Computed values

According to PBE, a slab model of the (110) surface of CoFe (roughly 10 Å in thickness, outermost Fe sites occupied by Hf) has a work function of 3.77 eV. According to LDA, Co substituting for Fe in marcasite FeTe2 (space group Pnnm) (12.5% Co) has a density of states within about 0.4 eV of the Fermi level of 0.512 states/eV per atom.